DFT results

| Compound | System | Method | Hirshfeld charge on the As atom [e] | Hirshfeld charge on the lone H on the central As [e] | Least positive Hirshfeld charge on one ethylmethylamido ligand [e] | Most positive Hirshfeld charge on one ethylmethylamido ligand [e] | Hirshfeld spin population on the As atom | Hirshfeld spin population on the lone H on the central As |
|---|---|---|---|---|---|---|---|---|
| gaseous AsH(NEtMe)2⁺ | doublet, cation of: bis(ethylmethylamino)arsine | ωB97X-D3(BJ) | 0.39 | 0.02 | 0.12 | 0.48 | 0.10 | 0.03 |